{"compound": "amorphous SiO2 terminated by -OSi(CH₃)₃ at 2.1 nm⁻² and -OH at 2.1 nm⁻²", "system": "etch step (*O)3Si(OSi(CH3)3) + HF(g) + NH3(g) → (*O)2SiF(OSi(CH3)3) + *OH + NH3(g) (HF breaking the Si-O back bond, with NH3 as the proton's relay), initial d(Si-O) = 1.59, 1.61, 1.65, 1.65 Å at the reacting Si, 1.61 Å bond broken, cell area 1.45 nm²", "method": "HSE06-D3(BJ)//r²SCAN+rVV10", "remark": "one patch of a glass that a learned potential made; one site of one small amorphous model", "theoretical gap of the thin slab with its surface states (before the step) [eV]": 6.50, "highest occupied level of the slab (before the step, relative to vacuum) [eV]": -7.68, "lowest unoccupied level of the slab (before the step, relative to vacuum) [eV]": -1.18, "theoretical gap of the thin slab with its surface states (after the step, with any gaseous product gone) [eV]": 6.62, "highest occupied level of the slab (after the step, with any gaseous product gone, relative to vacuum) [eV]": -7.72, "lowest unoccupied level of the slab (after the step, with any gaseous product gone, relative to vacuum) [eV]": -1.10}
{"compound": "Si(100)-2×1 slab with the dangling bond of every dimer atom saturated by one H", "system": "reaction Si-H* + AlH3(NMe3) → Si-AlH2(NMe3)* + H2 (ligand exchange on a hydrogen-ended surface), periodic cell with a 1.18 nm² cross section", "method": "HSE06-D3(BJ)//r²SCAN+rVV10", "remark": "its k-points omit Γ, so the gap may be too wide", "theoretical gap of the thin slab with its surface states (before the step) [eV]": 2.12, "highest occupied level of the slab (before the step, relative to vacuum) [eV]": -5.50, "lowest unoccupied level of the slab (before the step, relative to vacuum) [eV]": -3.38, "theoretical gap of the thin slab with its surface states (at the transition state) [eV]": 2.12, "theoretical gap of the thin slab with its surface states (after the step, with any gaseous product gone) [eV]": 2.12, "highest occupied level of the slab (after the step, with any gaseous product gone, relative to vacuum) [eV]": -4.53}
{"compound": "H-covered Ge(111) with one adatom bound to each topmost Ge", "system": "etch step (*Ge)2GeF2 → the surface without it + GeF2(g) (GeF2 leaving; once the site has reacted with 1 HF), periodic slab with a lateral area of 1.25 nm²", "method": "r²SCAN+rVV10", "remark": "its k-points omit Γ, so the gap may be too wide; the saddle covers only part of the step; the saddle may be that of another motion", "theoretical gap of the thin slab with its surface states (at the transition state) [eV]": 0.37}
{"compound": "β-Si3N4(0001) with a mixed termination of 6.0 NH2 nm⁻² and 6.0 NH nm⁻²", "system": "etch step (*N)2SiF2 + PF3(g) → (*N)SiF3 + *N(PF2) (PF3 breaking the Si-N back bond; once the site has reacted with 1 HF; the site also has a dative bond to *NH2), periodic slab with a lateral area of 1.50 nm²", "method": "HSE06-D3(BJ)//r²SCAN+rVV10", "theoretical gap of the thin slab with its surface states (before the step) [eV]": 4.39, "highest occupied level of the slab (before the step, relative to vacuum) [eV]": -5.19, "lowest unoccupied level of the slab (before the step, relative to vacuum) [eV]": -0.80}
{"compound": "monoclinic HfO2(-111) bearing 2.3 terminal OH and 2.3 bridging OH per nm² (hydroxylated)", "system": "reaction OH* + NH3 → NH2* + H2O (surface group's replacement), periodic cell with a 1.31 nm² cross section", "method": "HSE06-D3(BJ)//r²SCAN+rVV10", "theoretical gap of the thin slab with its surface states (before the step) [eV]": 5.93, "highest occupied level of the slab (before the step, relative to vacuum) [eV]": -7.76, "lowest unoccupied level of the slab (before the step, relative to vacuum) [eV]": -1.83, "theoretical gap of the thin slab with its surface states (after the step, with any gaseous product gone) [eV]": 4.71, "highest occupied level of the slab (after the step, with any gaseous product gone, relative to vacuum) [eV]": -6.27, "lowest unoccupied level of the slab (after the step, with any gaseous product gone, relative to vacuum) [eV]": -1.56}
{"compound": "Si0.5Ge0.5(100), with OH on each dimer's Si and H on its Ge, on alternate sides of the row", "system": "etch step (*Ge)(*GeH)(*Si)Si(OH) + HCl(g) → (*Ge)(*Si)SiCl(OH) + *GeH2 (HCl breaking the Si-Ge dimer bond), at the Si that starts bonded to O at 1.66, Si at 2.36, Ge at 2.40 and Ge at 2.46 Å, whose 2.46 Å bond breaks, 1.22 nm² cell", "method": "r²SCAN+rVV10", "remark": "its k-points omit Γ, so the gap may be too wide; one random arrangement of the alloy", "theoretical gap of the thin slab with its surface states (before the step) [eV]": 1.49, "theoretical gap of the thin slab with its surface states (after the step, with any gaseous product gone) [eV]": 1.56}
{"compound": "fluorinated monoclinic ZrO2(001), with 7.5 bridging F per nm²", "system": "etch step *ZrF2 + *O + HF(g) + H2O(g) → *ZrF2-F + *O-H + H2O(g) (HF splitting its H-F bond over ZrF2 and O, with H2O as the proton's relay), periodic slab with a lateral area of 1.07 nm²", "method": "HSE06-D3(BJ)//r²SCAN+rVV10", "theoretical gap of the thin slab with its surface states (before the step) [eV]": 5.55, "highest occupied level of the slab (before the step, relative to vacuum) [eV]": -8.92, "lowest unoccupied level of the slab (before the step, relative to vacuum) [eV]": -3.36, "theoretical gap of the thin slab with its surface states (after the step, with any gaseous product gone) [eV]": 5.54, "highest occupied level of the slab (after the step, with any gaseous product gone, relative to vacuum) [eV]": -9.00, "lowest unoccupied level of the slab (after the step, with any gaseous product gone, relative to vacuum) [eV]": -3.46}
{"compound": "hydroxylated α-Al2O3(0001), with 15.3 bridging OH per nm²", "system": "reaction O-SiH(NMe2)2* + H2O → O-SiH(NMe2)(OH)* + HNMe2 (co-reactant's ligand exchange; following O-H* + SiH(NMe2)3 → O-SiH(NMe2)2* + HNMe2; the grafted Si is bonded to one O of the surface), periodic cell with a 1.37 nm² cross section", "method": "HSE06-D3(BJ)//r²SCAN+rVV10", "theoretical gap of the thin slab with its surface states (before the step) [eV]": 4.94, "highest occupied level of the slab (before the step, relative to vacuum) [eV]": -5.63, "lowest unoccupied level of the slab (before the step, relative to vacuum) [eV]": -0.69, "theoretical gap of the thin slab with its surface states (at the transition state) [eV]": 4.95, "theoretical gap of the thin slab with its surface states (after the step, with any gaseous product gone) [eV]": 5.32, "highest occupied level of the slab (after the step, with any gaseous product gone, relative to vacuum) [eV]": -6.15}